DFT results

formula, space group, method, incompressibility [GPa]
WMo4Fe intermetallic, P4/mmm, r2SCAN, 256
copper vanadium sulfide (CuV2S4), Fd-3m, PBEsol, 104
Pb3CdZn2O6(OH)6, Pnc2, r2SCAN+rVV10, 132
lithium nickel manganese oxide (Li2Ni5MnO8), P4_122, r2SCAN+U, 176